crystal & case & method & remark & log10 of the uptake rate on Mo(110) over that on SiO2 (250 °C) \\
\hline
clean Mo(110) surface versus an a-SiO$_2$ surface with 4.1 OH groups per nm² & initial uptake of MoOCl4 after the inhibitor ethanol (100 Pa; a layer with a one-molecule gap in each cell wherever it stays), precursor gas at 10 Pa & transition-state theory on optB88-vdW//r²SCAN+rVV10 (no better than guessing on published processes) & r2SCAN+rVV10 missed its lab check on sticking probabilities; first steps on ideal surfaces, not a film's selectivity; one patch of a glass that a learned potential made; the slab has a lower form; this approach missed its lab check on selectivity; uptake on Mo(110) is rough & 1.1 \\